Computed values

We ran r2SCAN meta-GGA on Al3InGa2P2Sb4 in C2 and found that its hole effective mass mh* harmonically averaged over directions is 0.168 m₀, its largest normal-mode wavenumber at the simulation cell's Brillouin-zone center is 376.5 cm-1 and its alloy formation enthalpy from the I-4m2 parent compounds In2GaPSb2 and Al2GaPSb2 is 0.620 meV/atom.
We ran DFT (PBEsol) on the (111) surface plane of diamond cubic Si in Fd-3m (H-capped slab of thickness 12.6 Å) and found that its calculated minimum vertical band gap is 1.598 eV. Experimentally, bulk Si (Fd-3m) has a smallest direct gap of 3.4 eV (300 K).
We ran SevenNet-0 (machine-learned potential) on Ga_Ge in WGeSi in I4mm (substitution level 1/9) and found that its energy of substitution is -0.13 eV.
When the (11-20) surface plane of Al3PAs2 in P3m1 (film thickness 5.9 Å) is calculated with PBE+D3, the E_vac − E_CBM is 5.10 eV.